formula; functional; r(Sb-H), leaving ligand, reactant geometry [Å]; cumulative Wiberg-Mayer bond order of the leaving ligand to the remaining fragment; relaxed force constant of the bond that breaks [N/m]; QTAIM charge of the leaving ligand in the reactant [e]; vertical electronic dissociation energy (unrelaxed fragments) [kJ mol⁻¹]
gas-phase reaction SbH2 → SbH + H; PBE0-D3(BJ); 1.712; 0.99; 225; -0.33; 268